Simulation summary

formula & space group & case & theory & remark & result \\
\hline
CsRbAu2O2 & Immm & - & GGA-PBEsol & doubtful & direction-averaged hole mass m$_{h}$ (harmonic mean) 4.748 m_0 \\
Au$_{2}$CaSrZn$_{2}$ & P-3m1 & - & LDA & doubtful: it includes the strain energy of another functional's geometry & E$_{f}$ -0.51 eV per atom \\
S$_{2}$Se$_{2}$SnTa & P-1 & - & LDA & - & density of states within about 0.4 eV of the Fermi energy 0.334 states/eV per atom \\
Ga$_{2}$Ni$_{4}$ScTi & Amm2 & - & GGA-PBEsol & - & theoretical band gap E$_{g}$ 0.00 eV \\
CuOSeY & P4/nmm & (100) slab, 7.7 Å film & r2SCAN+D3(BJ)-ATM & - & surface energy σ 1.12 J/m^2 \\
Au$_{5}$In & P2/m & neutral In$_{Au}$ (site 2 of 3), 36-atom cell & r²SCAN & - & density of states within about 0.4 eV of the Fermi energy 0.280 states/eV per atom \\
D019 Ir$_{3}$Mo & - & In$_{Mo}$, 1 in 6 & r²SCAN & - & substitutional energy 1.01 eV \\
Gd2B3C2 & Cmmm & (100) surface, 8.5 Å film & HSE & - & density of states within about 0.2 eV of the Fermi energy 0.236 states/eV per atom; spin polarisation in the vicinity of the Fermi level -1.73 %; largest local magnetic moment (spin contribution) 7.114 μB \\
PdTiZn$_{2}$ & F-43m & (110) slab, 6.5 Å film & r2SCAN+SOC & - & density of states within about 0.2 eV of the Fermi energy 0.810 states/eV per atom \\
Al$_{2}$Pd$_{5}$ & C2/c & (001) slab, 3.6 Å film & AM05 & - & work function φ 4.28 eV \\
ScNbB3 & Cmcm & - & GGA-PBEsol & - & compression modulus 235 GPa \\
GeSSe$_{7}$Sn$_{3}$ & P3m1 & Sb$_{Se}$ (site 7 of 7), 1 in 28 & LDA & doubtful: it includes the strain energy of another functional's geometry & substitutional energy 0.90 eV \\
orthorhombic MgGeN2 & Pna21 & Au substituting for Mg, 1 in 8 & BEEF-vdW & - & net spin magnetisation per cell 0.999 μB; largest local magnetic moment (spin contribution) 0.331 μB \\
WCr8 & I4/mmm & - & r2SCAN+rVV10 & - & density of states within about 0.2 eV of the Fermi energy 0.574 states/eV per atom \\
BaO & - & slab cut parallel to the (10-10) plane, about 8 Å thick, with Pb for the outermost Ba & HSE & - & theoretical band gap E$_{g}$ 2.34 eV \\
AgZr$_{4}$ & I4/m & (101) slab, 3.6 Å film & GGA-PBEsol & - & surface energy σ 1.89 J/m^2 \\
MgHfZn11 & P-1 & Ga substituting for Zn (next to 10 Zn), 1 in 22 & r²SCAN & - & substitutional energy 0.34 eV \\
CoGePt & - & slab cut parallel to the (010) plane, about 9 Å thick (on the ordered crystal's own axes), with Ru for the outermost Co & r²SCAN & doubtful & work function φ 4.83 eV \\
Co$_{5}$FeHf$_{4}$Mn$_{2}$ & C2/m & - & r²SCAN & doubtful & V/N 14.2 A^3/atom \\
Cs$_{3}$NaTe$_{4}$ & Immm & (100) slab, 8.6 Å film & SCAN+rVV10 & - & work function φ 3.03 eV \\
CuSn2 & - & (001) film, about 12 Å thick, with Sb for the outermost Sn & LDA & doubtful & work function φ 4.62 eV \\
Al$_{2}$BaTe$_{4}$ & P4/nbm & (100) slab, 12.7 Å film & r²SCAN & - & CBM depth below vacuum 3.46 eV \\
TiMo3S2Te6 & P3m1 & neutral Mo-on-Te antisite (site 4 of 6), 36-atom cell & r2SCAN+rVV10 & - & mean outward displacement of first-shell atoms from the defect site -0.110 Å; maximum host-atom displacement 0.110 Å \\
S$_{3}$SeZn$_{4}$ & Cm & Br$_{S}$ (site 1 of 6), 1 in 12 & WC & doubtful: it includes the strain energy of another functional's geometry & substitutional energy 2.15 eV \\
HfTiCu & I4mm & (110) surface, 6.4 Å film & GGA-PBEsol & - & density of states within about 0.2 eV of the Fermi energy 1.477 states/eV per atom \\
AgMgSn & I4/mmm & neutral B$_{i}$, 30-atom cell, from the pure elements & GGA-PBEsol & - & E$_{form}$ 2.38 eV \\
Ca$_{6}$MoO$_{8}$ & Fm-3m & neutral Mo$_{i}$, 30-atom cell & GGA-PBEsol & - & density of states within about 0.4 eV of the Fermi energy 0.113 states/eV per atom; spin polarisation in the vicinity of the Fermi level 6.80 %; net spin magnetisation per cell 3.806 μB; largest local magnetic moment (spin contribution) 1.641 μB \\
IrMn$_{8}$Nb$_{3}$ & P3m1 & - & optB86b-vdW & - & density of states within about 0.4 eV of the Fermi energy 1.275 states/eV per atom \\
Co$_{2}$GeSn & P2$_{1}$/c & (001) slab, 10.7 Å film & HSE & - & theoretical band gap E$_{g}$ 0.00 eV \\
Pt$_{4}$RhV$_{5}$ & P4/mmm & (101) slab, 10.6 Å film & HSE & - & work function φ 4.44 eV \\
AsB$_{3}$N$_{2}$ & I-4m2 & (100) slab, 4.2 Å film & r²SCAN & - & surface energy σ 1.01 J/m^2 \\
As$_{3}$Ca$_{2}$MnNi$_{4}$ & P-4m2 & - & GGA-PBEsol & not the ground state & density of states within about 0.4 eV of the Fermi energy 0.667 states/eV per atom; spin polarisation in the vicinity of the Fermi level 3.06 %; largest local magnetic moment (spin contribution) 3.307 μB \\